{"compound": "hexagonal zinc sulfide (ZnS)", "space_group": "P6_3mc", "system": "+1% uniaxial strain along [1-100]", "method": "r²SCAN+D3(BJ)-ATM", "energy relative to the unstrained cell [meV/atom]": 0.599, "uniaxial stress, positive in tension [GPa]": 1.014}
{"compound": "D022 TaPd3", "space_group": "I4/mmm", "system": "+3% biaxial strain in the (001) plane", "method": "EAM (force field)", "energy relative to the unstrained cell [meV/atom]": 9.157, "mean in-plane stress, positive in tension [GPa]": 2.039}
{"compound": "rhombohedral Al5P3As2", "space_group": "R3m", "system": "-2.4% biaxial strain in the (0001) plane", "method": "PBEsol", "energy relative to the unstrained cell [meV/atom]": 14.19, "mean in-plane stress, positive in tension [GPa]": -4.497}
{"compound": "rhombohedral germanium telluride", "system": "+1.8% shear strain between [11-20] and [1-100]", "method": "PET-OMAD-S (machine-learned potential)", "energy relative to the unstrained cell [meV/atom]": 0.890, "shear stress [GPa]": 0.602}
{"compound": "monoclinic iridium pernitride (IrN2)", "space_group": "P2_1/c", "system": "+2.4% uniaxial strain along [010], other dimensions held", "method": "r2SCAN", "energy relative to the unstrained cell [meV/atom]": 13.23, "uniaxial stress, positive in tension [GPa]": 18.55}
{"compound": "rutile GeO2", "space_group": "P42/mnm", "system": "+5.4% shear strain between [001] and [100]", "method": "rigid-ion Morse (force field)", "energy relative to the unstrained cell [meV/atom]": 14.46, "shear stress [GPa]": 9.103}
{"compound": "R-niobium pentoxide", "space_group": "C2/m", "system": "-2% uniaxial strain along [001]", "method": "PET-OMat-S (machine-learned potential)", "energy relative to the unstrained cell [meV/atom]": 3.704, "uniaxial stress, positive in tension [GPa]": -4.214}
{"compound": "tetragonal SrRhGa", "space_group": "P4/nmm", "system": "-0.75% biaxial strain in the (001) plane", "method": "MACE-MPA-0 (machine-learned potential)", "energy relative to the unstrained cell [meV/atom]": 0.724, "mean in-plane stress, positive in tension [GPa]": -0.631}
{"compound": "orthorhombic K2PtS2", "space_group": "Immm", "system": "+1% biaxial strain in the (010) plane", "method": "PET-OMat-S (machine-learned potential)", "energy relative to the unstrained cell [meV/atom]": 1.422, "mean in-plane stress, positive in tension [GPa]": 0.885}
{"compound": "orthorhombic Tl2H2I3Br", "space_group": "Fmm2", "system": "+1% biaxial strain in the (001) plane", "method": "LDA", "energy relative to the unstrained cell [meV/atom]": 0.546, "mean in-plane stress, positive in tension [GPa]": 0.362}
{"compound": "orthorhombic Ag10PtAu", "space_group": "Fmmm", "system": "+1.5% biaxial strain in the (100) plane", "method": "EAM (force field)", "energy relative to the unstrained cell [meV/atom]": 3.601, "mean in-plane stress, positive in tension [GPa]": 2.240}
{"compound": "monoclinic Co2NiSi3P6", "space_group": "C2", "system": "+1.2% biaxial strain in the (010) plane", "method": "HSE06", "energy relative to the unstrained cell [meV/atom]": 2.225, "mean in-plane stress, positive in tension [GPa]": 1.867}
{"compound": "rhombohedral In4As3Sb", "space_group": "R3m", "system": "-1.5% biaxial strain in the (0001) plane", "method": "PBEsol", "energy relative to the unstrained cell [meV/atom]": 4.535, "mean in-plane stress, positive in tension [GPa]": -1.651}
{"compound": "Cd3Zn3S2Se4", "space_group": "P3m1", "system": "-1.6% uniaxial strain along [1-100]", "method": "Stillinger-Weber (force field)", "energy relative to the unstrained cell [meV/atom]": 1.823, "uniaxial stress, positive in tension [GPa]": -1.483}
{"compound": "zinc oxide (ZnO)", "system": "+0.8% biaxial strain in the (10-10) plane", "method": "AM05", "energy relative to the unstrained cell [meV/atom]": 0.773, "mean in-plane stress, positive in tension [GPa]": 1.301}
{"compound": "orthorhombic MgZn2SeTe2", "space_group": "Imm2", "system": "+4.5% shear strain between [100] and [010]", "method": "r2SCAN", "energy relative to the unstrained cell [meV/atom]": 2.356, "shear stress [GPa]": 0.600}
{"compound": "trigonal AlB7N8", "space_group": "P3m1", "system": "+1% biaxial strain in the (0001) plane", "method": "GFN1-xTB (tight binding)", "energy relative to the unstrained cell [meV/atom]": 3.329, "mean in-plane stress, positive in tension [GPa]": 7.995}
{"compound": "cubic Cs2SrCdCl6", "space_group": "Fm-3m", "system": "-1.6% biaxial strain in the (110) plane", "method": "PBEsol", "energy relative to the unstrained cell [meV/atom]": 2.317, "mean in-plane stress, positive in tension [GPa]": -0.758}
{"compound": "rhombohedral SnSi3", "space_group": "R3m", "system": "+1.6% biaxial strain in the (0001) plane, other dimensions held", "method": "GFN1-xTB (tight binding)", "energy relative to the unstrained cell [meV/atom]": 6.017, "mean in-plane stress, positive in tension [GPa]": 2.410}
{"compound": "Pb3O4", "space_group": "Pbam", "system": "+1.5% uniaxial strain along [010]", "method": "PBEsol", "energy relative to the unstrained cell [meV/atom]": 0.905, "uniaxial stress, positive in tension [GPa]": 1.140}
{"compound": "tetragonal BaAgSeF", "space_group": "P4/nmm", "system": "+2% uniaxial strain along [100]", "method": "PET-OMAD-S+D3(BJ) (machine-learned potential)", "energy relative to the unstrained cell [meV/atom]": 1.801, "uniaxial stress, positive in tension [GPa]": 1.428}
{"compound": "rhombohedral Sn3SeS5", "space_group": "R3", "system": "-1.5% uniaxial strain along [11-20]", "method": "r²SCAN+D3(BJ)", "energy relative to the unstrained cell [meV/atom]": 2.016, "uniaxial stress, positive in tension [GPa]": -1.832}
{"compound": "monoclinic BiIn2SbTe6", "space_group": "Cm", "system": "+2.25% shear strain between [100] and [010]", "method": "r²SCAN+D3(BJ)", "energy relative to the unstrained cell [meV/atom]": 0.452, "shear stress [GPa]": 0.195}
{"compound": "delta-GaSe", "space_group": "P63mc", "system": "+1% uniaxial strain along [11-20]", "method": "r²SCAN+D3(BJ)", "energy relative to the unstrained cell [meV/atom]": 0.714, "uniaxial stress, positive in tension [GPa]": 0.920}